Calculated properties

| crystal | symmetry | case | functional | remark | result |
|---|---|---|---|---|---|
| quartz (silicon dioxide) | No. 154 | S–Al defect pair (SO–AlSi), charge +2, spin 1/2, about C1 symmetry, nucleus: Si with 3 O at 1.58 to 1.59 Å and 1 S at 2.35 Å, 2.35 Å from the atom with the most spin | PBEsol on HSE06 geometries | the isotropic part lacks core polarization | isotropic hyperfine interaction with the ²⁹Si nucleus 18.5 MHz; ²⁹Si anisotropic HFCC A_aniso (A∥ = A_iso + 2A_aniso) 0.57 MHz |
| cubic yttrium(III) oxide | - | F–Al defect pair (FO–AlY), -1 charge state, on the yttrium site with 6 oxygen neighbors between 2.25 and 2.33 Å | DFT-r2SCAN | - | Bader atomic charge at a single Y site (distance to defect centre: 4.4 Å) 2.11 e; Bader atomic charge at a single O site (distance to defect centre: 4.8 Å) -1.46 e; Bader atomic charge at a single O site (distance to defect centre: 4.9 Å) -1.46 e; Bader atomic charge at a single O site (distance to defect centre: 5.1 Å) -1.45 e |
| amorphous In-Ga-Zn oxide (In:Ga:Zn = 2:3:1) | - | O atom (bonded to 3 Ga; 2.50 Å from the defect) at an O vacancy holding one H (charge +1; as H on metal; the missing O was bonded to 2 Ga and 1 Zn; nearest metals Ga at 1.7 Å, Zn at 2.2 Å, Ga at 2.2 Å, Zn at 2.8 Å and Ga at 3.2 Å) | HSE06 on r2SCAN geometries | such values missed their lab check; a learned potential made the glass; includes a lasting rearrangement of the glass | C_Q(¹⁷O) 6.42 MHz |
| zircon (ZrSiO4) | - | La substitutional on Zr (LaZr), 0 charge state, S = 1/2, symmetry close to C1 | r2SCAN on HSE06 geometries | the defect's images may have set the spin's place | spin population summed over all La atoms 0.01 electrons; spin population summed over all O atoms 1.03 electrons; spin population summed over all Si atoms -0.01 electrons; spin population summed over all Zr atoms -0.02 electrons |